First-principles data

[DFT-r2SCAN] hexagonal LaPd₂ intermetallic in P6/mmm, No. 191, on the lattice of LaCu2: ρλ perpendicular to the c-axis = 13.38 10⁻¹⁶ Ω m², out-of-plane (c-axis) ρλ product = 15.91 10⁻¹⁶ Ω m²